DFT-r2SCAN gives substitutional P on the O site in wurtzite zinc oxide (charge state -1) a distance between P and its 3 nearest Zn neighbours of 2.20 Å, a P–Zn bond-stretching stiffness for each of the 3 Zn atoms closest to P of 9.9 eV/Å², a P–Zn distance (4th nearest Zn atom) of 2.21 Å and a bond-stretching force constant k between P and its 4th closest Zn atom of 9.3 eV/Å².